DFT results

Q: What does optB88-vdW//rev-vdW-DF2 give for the reaction Rh(cod)Cp(g) + 1/4 CH3OH(g) → Rh(s) + cod(g) + CpH(g) + 1/4 CO(g) (cod: 1,5-cyclooctadiene) (remark: this method missed its lab check, putting depositions too far uphill)?
A: The reaction energy (electronic) is 0.54 eV, the reaction Gibbs energy at 200 °C with all gaseous species at partial pressures of 1 bar is -0.42 eV, the reaction Gibbs energy at 300 °C with all gaseous species at partial pressures of 1 bar is -0.61 eV and the reaction Gibbs energy at 400 °C with all gaseous species at partial pressures of 1 bar is -0.79 eV.

Task: estimate the LAK on r²SCAN geometries result for an H atom (neighbours Ga at 1.61 Å (which has 3 O), In at 2.21 Å (5 O); nearest O at 2.68 and 2.79 Å) at interstitial H (charge -1; as H on metal; nearest metals Ga at 1.6 Å, In at 2.2 Å, Zn at 3.5 Å, Zn at 3.8 Å and In at 4.0 Å) in reduced-density amorphous InGaZnO₄ (ρ = 4.75 g cm⁻³) (remark: such values missed their lab check, which had only other elements; a learned potential made the glass; usually not the lowest form at this charge).
Answer: C_Q(²H) 0.062 MHz and electric-field-gradient (EFG) asymmetry η 0.36

Task: estimate the DFT-r2SCAN result for vacancy-assisted diffusion of substitutional Se on Si sites in 4H-silicon carbide (P6₃mc) (path: the lowest for long-range travel within one plane, charge +1) (remark: a rival form or path lies close; the supercell may bias an open shell's anisotropy; not checked against measurements).
Answer: lowest eigenvalue of the saddle-point elastic dipole tensor relative to the orientation-averaged ground state (positive for lattice expansion) 7.2 eV, intermediate principal value of the saddle-point elastic dipole tensor relative to the orientation-averaged ground state (positive = expansive) 10.0 eV and largest principal value of the saddle-point elastic dipole tensor relative to the orientationally averaged ground-state dipole tensor (positive for lattice expansion) 25.9 eV

Q: What does harmonic transition-state theory on r²SCAN+rVV10//rev-vdW-DF2 give for CH₂C(O)CHC(CH)O* + O* → CH₂C(O)CHC(C)O* + OH* on Ru(10-11) (remark: the same calculation in rev-vdW-DF2 missed its lab check on barriers)?
A: The log10 of the forward rate constant in s⁻¹ at 200 °C, per site at unit coverages is -3.5, the log10 of the forward rate constant in s⁻¹ at 300 °C, per site at unit coverages is -0.6, the log10 of the forward rate constant in s⁻¹ at 400 °C, per site at unit coverages is 1.4 and the log10(k_rev/s⁻¹) at 300 °C, per site at unit coverages is -0.3.

Task: estimate the scalar-relativistic ωB97M-V result for a free pair of neutral barium and lutetium atoms (lowest electronic state found, relative to the separated-atom limit) (remark: not checked against measurements).
Answer: energy relative to the separated atoms at R = 0.4 Å 8441.8 eV, energy relative to the separated atoms at R = 0.45 Å 5809.6 eV, energy relative to the separated atoms at R = 0.5 Å 4133.4 eV, energy relative to the separated atoms at R = 0.6 Å 2247.1 eV, energy relative to the separated atoms at R = 0.7 Å 1277.6 eV and energy relative to the separated atoms at R = 0.8 Å 756.4 eV

Q: What does r²SCAN+rVV10//rev-vdW-DF2 give for the elementary step SiF₂CH₃* + * → SiFCH₃* + F* on NbSi₂(10-12) with Si termination (remark: not checked against measurements)?
A: The reaction energy with each species adsorbed separately is 0.25 eV.

Q: What does PBEsol (partly with r²SCAN force constants) + T-matrix and Boltzmann transport give for the point defect Re_Ge in zinc-blende GeSi (ordered model, q = -1, n_def = 1×10²⁰ cm⁻³, T = 300 K, BTE-RTA without phonon-carrier scattering) (remark: the same calculation in r2SCAN missed its lab check on dopants that give free carriers; the real, disordered material conducts heat much less well)?
A: The phonon frequency at 50% thermal conductivity accumulation is 1.3 THz and the mean free path below which phonons carry 50% of the heat is 570 nm.

Task: estimate the DD-PBE0 on HSE06 geometries result for the point defect Ge_Zr in monoclinic zirconia (charge -1, spin 1/2, about C1 symmetry, nucleus: Zr with 7 O at 2.04 to 2.28 Å, 3.65 Å from the atom with the most spin) (remark: this charge is never the stable one; the isotropic part lacks core polarization).
Answer: axial hyperfine parameter b of ⁹¹Zr (defined by A∥ = a + 2b) -1.46 MHz

Q: What does RPBE//rev-vdW-DF2 give for the reaction Ta(N(CH3)2)2(NH)* → Ta(N(CH3)2)2N* + H* on N-terminated ε-TaN(10-11) (remark: this method puts whole depositions too far uphill)?
A: The reaction energy with each species adsorbed separately is -0.79 eV.

Task: estimate the rev-vdW-DF2 result for TiN(100) slab with N/Ti termination and a NO adsorbate layer (1.07 nm² surface supercell) (remark: not checked against measurements).
Answer: adsorption energy per adsorbate averaged over the adlayer, 16.8 per square nanometre, negative if bound -1.28 eV

Q: What does r²SCAN+rVV10 give for one N2 molecule on free-standing pristine hexagonal bilayer SiO2 (remark: r2SCAN+rVV10 missed its lab check on the few such cases measured)?
A: The energy at the top of the permeation barrier, measured from the gas-phase level is 0.68 eV, the physisorption energy (negative if bound) is -0.113 eV, the energy at the minimum within the aperture relative to the separated gas and sheet is -0.007 eV, the diffusion barrier through the sheet, starting from the physisorption site is 0.80 eV and the overall translocation barrier relative to the in-pore binding site is 0.69 eV.

Task: estimate the PBEsol on rescaled r²SCAN geometries result for B trapped at a vacancy of Ti in orthorhombic titanium disilicide (TiSi₂) (Fddd) (remark: not checked against measurements).
Answer: log10 of the vacancy concentration per host atom required to trap 50% of the B at 100 °C -3.7, log10 of the vacancy concentration per host atom required to trap 50% of the B at 400 °C -2.4 and log10 of the vacancy concentration per host atom required to trap 50% of the B at 800 °C -1.8